Computed values

gaseous GeCl3(NSi2H6), name: trichloro(disilylamino)germane | CCSD(T)//ωB97X-D3(BJ) (remark: not checked against measurements) | first vertical ionization energy 10.25 eV | AIE 9.57 eV | vertical electron affinity 0.13 eV | EA (adiabatic) 1.55 eV | first VDE of the corresponding monoanion 3.48 eV
gaseous GaMe(OtBu), name: (tert-butoxo)(methyl)gallium | CCSD(T)//ωB97X-D3(BJ) (remark: not checked against measurements) | first vertical ionization energy 7.28 eV | AIE 6.29 eV | vertical electron affinity 1.06 eV | EA (adiabatic) 1.49 eV | first VDE of the corresponding monoanion 1.77 eV